Computed values

| formula | space group | system | method | remark | result |
|---|---|---|---|---|---|
| In$_{2}$GaAl$_{3}$Sb$_{6}$ | No. 6 | Si-for-Sb substitution (site 4 of 6), sublattice concentration 1/24 | HSE06 | doubtful | substitution energy E$_{sub}$ 1.32 eV |
| Rh$_{4}$NiSi$_{2}$ (10$\bar{1}$1) surface | No. 166 | 10.3 Å thick | r²SCAN+rVV10 | - | workfunction 4.47 eV |
| FrTl$_{2}$Cl$_{3}$ | No. 139 | neutral Tl-on-Fr antisite defect, 30-atom supercell, referenced to the pure elements | LDA | doubtful: it includes the strain energy of another functional's geometry | ΔE$_{f}$ 2.18 eV |
| WIr$_{3}$Co$_{2}$ | No. 12 | - | PBEsol | - | longitudinal wave velocity of the polycrystalline aggregate 5.436 km/s; isotropic aggregate V$_{S}$ 3.072 km/s; elastic Debye temperature θ$_{D}$ 430.6 K |
| Zr$_{5}$Pb$_{3}$As | No. 193 | Sn-for-As substitution, sublattice concentration 1/4 | PBEsol | - | substitution energy E$_{sub}$ 1.68 eV |
| Pt$_{2}$SnBi (100) surface | No. 59 | 8.4 Å thick | r2SCAN | - | workfunction 4.47 eV |
| InAl2AsSb2 | Imm2 | (010) surface, 6.5 Å film | WC | - | IP 4.94 eV |
| NiAs-type cobalt monoantimonide (11$\bar{2}$0) surface | - | 3.8 Å thick | r2SCAN | - | calculated bandgap 0.00 eV |
| AuBi$_{2}$As | No. 160 | Sn-for-Bi substitution (site 1 of 2), 12.5% Sn doping | HSE03 | - | mean density of states in a window of roughly ±0.4 eV centred on E$_{F}$ 0.409 states/eV per atom |
| CoPdP | P4/nmm | - | r²SCAN+rVV10 | - | mean density of states in a window of roughly ±0.4 eV centred on E$_{F}$ 0.279 states/eV per atom |
| SrIrSi | P4/nmm | (100) surface, 8.2 Å film | r2SCAN | - | mean density of states in a window of roughly ±0.2 eV centred on E$_{F}$ 0.544 states/eV per atom |
| wurtzite cadmium(II) telluride | No. 186 | S-for-Te substitution, sublattice concentration 1/18 | PBEsol | - | substitution energy E$_{sub}$ -0.33 eV |
| W$_{3}$GaAl$_{3}$Ge$_{2}$ | No. 5 | neutral Al vacancy (next to 3 Ga, 2 Ge and 5 W), 27-atom host supercell | r2SCAN | - | mean density of states in a window of roughly ±0.4 eV centred on E$_{F}$ 0.277 states/eV per atom |
| LiH2OCl | Pmma | P substituting for O, 1 in 8 | DD-RSH-CAM | doubtful | calculated largest gap near E$_{F}$ 5.006 eV |
| delafossite CuGaO2 | R-3m | Mo substituting for Cu, 25% Mo | r2SCAN | doubtful: the result may have an error that comes from the set-up or the analysis | maximum local spin moment 2.416 Bohr magnetons |
| Co$_{2}$Ga$_{3}$ | No. 164 | Hg-for-Ga substitution (11-fold site), 5.56% Hg doping | r2SCAN | - | mean density of states in a window of roughly ±0.4 eV centred on E$_{F}$ 0.779 states/eV per atom |
| YSc$_{4}$ | No. 12 | neutral Sc-on-Y antisite defect, 30-atom supercell, Y-rich conditions | PBEsol | - | ΔE$_{f}$ -0.11 eV |
| WMo | Amm2 | neutral Mo-on-W antisite (site 3 of 3), 36-atom cell, Mo-rich | PET-OMAD-S (machine-learned potential) | - | ΔE$_{f}$ 0.00 eV |
| Mn$_{3}$Pt (311) surface | No. 221 | 5.4 Å thick | r2SCAN | - | net magnetic moment μ 3.29 μB per atom |
| LiNbO3-type ZnTiO3 | R3c | Zr substituting for Zn, 1 in 8 | PBEsol | doubtful: two programs disagree under PBEsol | M$_{tot}$ per cell 1.999 Bohr magnetons; maximum local spin moment 0.263 Bohr magnetons |
| C$_{2}$N$_{2}$H$_{5}$Cl | No. 36 | nanosheet, 1 monolayer | HSE06+D3 | - | thickness d from the bottommost to the topmost atom 2.826 Å; lattice parameter a 5.309 Å; lattice parameter b 8.876 Å |
| SrCaAuZn (010) surface | No. 38 | 8.6 Å thick | r2SCAN | - | surface energy γ 0.68 J/m^2 |
| Fr$_{2}$NiCl$_{6}$ (110) surface | No. 225 | 3.6 Å thick | HISS+SOC | - | EA 5.10 eV |
| SrAg$_{3}$Ga$_{9}$ | No. 2 | neutral Ga vacancy (site 4 of 5), 26-atom host supercell | HSE06 | doubtful: a label or description may not fit the structure that was computed | mean density of states in a window of roughly ±0.4 eV centred on E$_{F}$ 0.279 states/eV per atom |